First-principles data

Compound; Case; Theory; Remark; Result
Si substituting for Mo at the coincidence interface of tetragonal MoSi2(110) with two sheets of graphene; one antisite atom per 0.71 nm², matched at 4:13 surface cells, rotated by 13.9°, graphene strained by 2.1% and 1.8%; RPBE+D4; "the same calculation in r2SCAN missed its lab check; an idealized interface, with no sites tried inside the graphene"; Rice–Wang cohesion change ΔW_sep per antisite atom on the MoSi₂ fracture surface (negative means embrittling, positive means strengthening) -0.25 eV
W-site Si at the commensurate tetragonal WSi₂(110)/TiN(111) heterointerface, Ti-terminated on the TiN side; one antisite atom per 0.71 nm², matched at 4:9 surface cells, rotated by 0.2°, TiN strained by 1.2% and 0.4%; DFT (PBEsol); "the same calculation in r2SCAN missed its lab check; an idealized interface, with no sites tried inside the TiN; the conductor would break within itself first"; Rice–Wang cohesion change ΔW_sep per antisite atom on the TiN fracture surface (negative means embrittling, positive means strengthening) -0.52 eV
Mo substituting for Si at the (211) twin boundary in C11b MoSi2; one antisite atom per 0.85 nm²; DFT (PBEsol); not checked against measurements; Rice-Wang embrittlement energy per antisite atom, negative if embrittling, antisite atom left where cleavage leaves it 0.73 eV
Cu substituting for Al at the metastable form of the coincidence interface of Al-terminated θ-CuAl2(001) with N-terminated WC-type TaN(0001); one antisite atom per 1.08 nm², matched at 3:15 surface cells, rotated by 15°, TaN strained by 0.1% and -3.7%; DFT (PBEsol); "the same calculation in r2SCAN missed its lab check; an idealized interface, with no sites tried inside the TaN; the clean interface may be only metastable; a lower structure may exist; the fracture surfaces are metastable; a lower, rearranged form isn't counted; the conductor would break within itself first"; Rice–Wang cohesion change ΔW_sep per antisite atom on the CuAl₂ fracture surface (negative means embrittling, positive means strengthening) 0.15 eV
Ru_Al substitutional defect at the coincidence-site interface of RuAl(110) and Ta-terminated WC-structured TaN(0001); one antisite atom per 1.51 nm², matched at 6:10 surface cells, rotated by 24.7°, TaN strained by 1.6% and -0.5%; r2SCAN meta-GGA; "this method missed its lab check; an idealized interface, with no sites tried inside the TaN; the host has moments that may be an artifact; may not be fully relaxed; the conductor would break within itself first"; "Rice–Wang cohesion change ΔW_sep per antisite atom on the TaN fracture surface (negative means embrittling, positive means strengthening) 1.55 eV; work-of-separation change per unit area with the antisite atom on the TaN fracture surface 0.16 J/m2"
Al-substituting Ni at the [001] symmetric tilt Σ5 (210) grain boundary in CsCl-type NiAl; one antisite atom per 0.73 nm²; DFT (PBEsol); not checked against measurements; change in interfacial cohesion per antisite atom from the Rice-Wang thermodynamic model (negative = embrittling), antisite atom relaxed to its most stable site on either fracture surface 0.11 eV
Sc substituting for Al at the Σ5 (210)[001] symmetric tilt grain boundary in L12 Al3Sc; one antisite atom per 1.12 nm²; r2SCAN meta-GGA; not checked against measurements; "change in interfacial cohesion per antisite atom from the Rice-Wang thermodynamic model (negative = embrittling), antisite atom relaxed to its most stable site on either fracture surface -0.27 eV; change in the work of separation per unit area, antisite atom at its most stable site on either fracture surface -0.04 J/m2; free-surface segregation energy of an antisite atom from a substitutional site in bulk Al₃Sc to its most stable site on either fracture surface (negative if bound) -0.86 eV"
Al substituting for Sc at the coincidence interface of Al3Sc(111) with Si-terminated 3C-SiC(111); one antisite atom per 1.16 nm², matched at 4:13 surface cells, rotated by 13.9°, SiC strained by 4.1% and 4.1%; r2SCAN meta-GGA; "this method missed its lab check; an idealized interface, with no sites tried inside the SiC; the conductor would break within itself first"; "Rice–Wang cohesion change ΔW_sep per antisite atom on the Al₃Sc fracture surface (negative means embrittling, positive means strengthening) 0.38 eV; work-of-separation change per unit area with the antisite atom on the Al₃Sc fracture surface 0.05 J/m2"
Al substituting for Sc at the coincidence interface of Al3Sc(111) with N-terminated TiN(111); one antisite atom per 0.87 nm², matched at 1:4 surface cells, rotated by 0°, TiN strained by -3.4% and -3.4%; r2SCAN meta-GGA; "this method missed its lab check; an idealized interface, with no sites tried inside the TiN; may not be fully relaxed; the conductor would break within itself first"; "Rice–Wang cohesion change ΔW_sep per antisite atom on the Al₃Sc fracture surface (negative means embrittling, positive means strengthening) 0.34 eV; work-of-separation change per unit area with the antisite atom on the Al₃Sc fracture surface 0.06 J/m2"
Sc substituting for Al at the coincidence interface of Al3Sc(111) with Ta-terminated WC-type TaN(0001); one antisite atom per 0.87 nm², matched at 1:4 surface cells, rotated by 0°, TaN strained by -1.6% and -1.6%; DFT (PBEsol); "the same calculation in r2SCAN missed its lab check; an idealized interface, with no sites tried inside the TaN; the conductor would break within itself first"; Rice–Wang cohesion change ΔW_sep per antisite atom on the TaN fracture surface (negative means embrittling, positive means strengthening) -0.21 eV
Cu substituting for Al at the coincidence interface of Al-terminated θ-CuAl2(001) with two sheets of graphene; one antisite atom per 1.08 nm², matched at 3:20 surface cells, rotated by 15°, graphene strained by 3.5% and -0.4%; r2SCAN+rVV10; "the same calculation in r2SCAN missed its lab check; an idealized interface, with no sites tried inside the graphene"; "Rice–Wang cohesion change ΔW_sep per antisite atom on the CuAl₂ fracture surface (negative means embrittling, positive means strengthening) -0.04 eV; work-of-separation change per unit area with the antisite atom on the CuAl₂ fracture surface -0.01 J/m2"
Si_Co substitutional defect at the coincidence-site interface of B20-type CoSi(001) and N-terminated TiN(111); one antisite atom per 1.15 nm², matched at 6:15 surface cells, rotated by 0°, TiN strained by 1.5% and -2.4%; DFT (PBEsol); "the same calculation in r2SCAN missed its lab check; an idealized interface, with no sites tried inside the TiN; the interface was relaxed in a higher electronic state"; Rice–Wang cohesion change ΔW_sep per antisite atom on the TiN fracture surface (negative means embrittling, positive means strengthening) -1.47 eV
Si substituting for Ti at the coincidence interface of C54 TiSi2(001) with Ti-terminated TiN(111); one antisite atom per 1.38 nm², matched at 7:19 surface cells, rotated by 4.2°, TiN strained by -3.1% and -3.6%, with a the shortest axis and c the longest; DFT (PBEsol); "the same calculation in r2SCAN missed its lab check; an idealized interface, with no sites tried inside the TiN; the host has moments that may be an artifact; the interface was relaxed in a higher electronic state; the conductor would break within itself first"; Rice–Wang cohesion change ΔW_sep per antisite atom on the TiN fracture surface (negative means embrittling, positive means strengthening) -0.10 eV
Ti substituting for Si at the coincidence interface of C54 TiSi2(001) with two sheets of graphene; one antisite atom per 0.59 nm², matched at 1:4 surface cells, rotated by 0.1°, graphene strained by -2.8% and -3.4%, with a the shortest axis and c the longest; r2SCAN+rVV10; "the same calculation in r2SCAN missed its lab check; an idealized interface, with no sites tried inside the graphene"; "Rice–Wang cohesion change ΔW_sep per antisite atom on the TiSi₂ fracture surface (negative means embrittling, positive means strengthening) -0.13 eV; work-of-separation change per unit area with the antisite atom on the TiSi₂ fracture surface -0.04 J/m2"
Al substituting for Sc at the coincidence interface of Al3Sc(111) with two sheets of graphene; one antisite atom per 0.87 nm², matched at 3:16 surface cells, rotated by 30°, graphene strained by 1.8% and 1.8%; r2SCAN+rVV10; "the same calculation in r2SCAN missed its lab check; an idealized interface, with no sites tried inside the graphene"; "Rice–Wang cohesion change ΔW_sep per antisite atom on the Al₃Sc fracture surface (negative means embrittling, positive means strengthening) 0.02 eV; work-of-separation change per unit area with the antisite atom on the Al₃Sc fracture surface 0.00 J/m2"
Ru_Al at the Σ3 (111)[11̄0] STGB in CsCl-type RuAl; one antisite atom per 0.62 nm²; RPBE; "not checked against measurements; the fracture surfaces are metastable"; change in interfacial cohesion per antisite atom from the Rice-Wang thermodynamic model (negative = embrittling), antisite atom relaxed to its most stable site on either fracture surface 0.06 eV
Si substituting for Ni at the Σ5 (310)[001] symmetric tilt grain boundary in fluorite NiSi₂; one antisite atom per 0.92 nm²; DFT (PBEsol); "not checked against measurements; the fracture surfaces are metastable; the cut leaves faces that lie above the crystal's plain ones"; change in interfacial cohesion per antisite atom from the Rice-Wang thermodynamic model (negative = embrittling), antisite atom relaxed to its most stable site on either fracture surface -0.85 eV
Ni substituting for Al at the coincidence interface of NiAl(110) with bcc Ta(110); one antisite atom per 0.70 nm², matched at 2:3 surface cells, rotated by 0°, Ta strained by 0.1% and 0.1%; DFT (PBEsol); "the same calculation in r2SCAN missed its lab check; an idealized interface, with no sites tried inside the Ta; the conductor would break within itself first"; ΔW_sep (Rice–Wang) per antisite atom, antisite left on the Ta fracture surface, <0 embrittling 1.71 eV
Co substituting for Al at the coincidence interface of CoAl(110) with Si-terminated 3C-SiC(111); one antisite atom per 0.90 nm², matched at 8:11 surface cells, rotated by 12.4°, SiC strained by 3.1% and -3.3%; RPBE; "the same calculation in r2SCAN missed its lab check; an idealized interface, with no sites tried inside the SiC; the host has moments that may be an artifact; the interface was relaxed in a higher electronic state"; Rice–Wang cohesion change ΔW_sep per antisite atom on the CoAl fracture surface (negative means embrittling, positive means strengthening) 0.25 eV
Si substituting for Ti at the coincidence interface of C54 TiSi2(001) with Si-terminated 3C-SiC(111); one antisite atom per 0.59 nm², matched at 3:7 surface cells, rotated by 10.7°, SiC strained by 1.6% and 1%, with a the shortest axis and c the longest; RPBE; "the same calculation in r2SCAN missed its lab check; an idealized interface, with no sites tried inside the SiC"; Rice–Wang cohesion change ΔW_sep per antisite atom on the TiSi₂ fracture surface (negative means embrittling, positive means strengthening) -0.62 eV